Within DFT-LDA, the (110) face of tetragonal ordered Ga$_{0.5}$Al$_{0.5}$N (space group P4/mmm, no. 123) (14.5 Å film) is found to have an electron affinity of 4.09 eV.

Within r2SCAN meta-GGA, the (001) face of epsilon-dititanium nitride (space group P4$_{2}$/mnm, no. 136) (7.6 Å film) is found to have a work function of 3.13 eV.

A neutral P vacancy (5-fold site) in CuP2 (space group P21/c) (24-atom cell, P-rich) was studied in r2SCAN meta-GGA, where its formation energy equals 2.32 eV.

The (010) surface of In3Al2GaP3As3 (space group Cm) (6.1 Å film) was studied in r2SCAN meta-GGA, where its electron affinity equals 4.71 eV.

The $\mathrm{Co_{Ru}}$ defect in marcasite ruthenium diphosphide (12.5% Co) was studied in GGA-PBE (remark: doubtful: the moment doesn't fit the electron count, so bands are partly filled on this k-mesh), where its net spin moment of the cell equals 0.852 μB and its largest spin moment on one atom equals 0.533 μB.

The (001) face of cubic tin(IV) selenide (SnSe$_{2}$) (space group Fd$\bar{3}$m, no. 227) (8.3 Å film) was studied in GGA-PBE, where its electron affinity equals 5.28 eV. Measurements on SnSe2 (P-3m1) find an electron affinity of 5.18 eV (n-type).

The neutral $\mathrm{Vac_{Al}}$ defect (site 3 of 3) in rhombohedral ordered Al$_{1.5}$Ga$_{0.5}$O$_{3}$ (space group R3, no. 146) (40-atom cell) was studied in DFT-LDA, where its net spin moment of the cell equals 3 μB and its largest spin moment on one atom equals 0.424 μB.

hexagonal ScZn$_{2}$Te$_{3}$H (space group P$\bar{6}$m2, no. 187) was studied in r2SCAN meta-GGA, where its density of states within about 0.2 eV of the Fermi level equals 0.106 states/eV per atom.